Calculated properties

Task: estimate the r2SCAN with HSE06 band edges result for C on Ge's site in zinc-blende GeSi (F-43m) (in the growth that favours it most).
Answer: defect formation energy at mid-gap 2.56 eV

Q: What does r2SCAN+rVV10 with HSE06 band edges give for O on Sb's site in ZnSnSbAs (Cc) (in the growth that favours it most)?
A: The defect formation energy at mid-gap is 2.09 eV.

Task: estimate the r2SCAN with HSE06 band edges result for an O vacancy in La$_4$SiO$_8$ (Pnma, no. 62) (defect on 8d at 0.0, 0.51, 0.26, under the growth conditions where it forms most easily).
Answer: defect formation energy at mid-gap -0.91 eV

Q: What does r2SCAN+rVV10 with HSE06 band edges give for F substituting for Se in AsSe$_2$ (C2, no. 5) (4c site (0.17, 0.79, 0.85), most favorable growth conditions for this defect) (remark: further charges may be stable)?
A: The defect formation energy at mid-gap is 1.10 eV.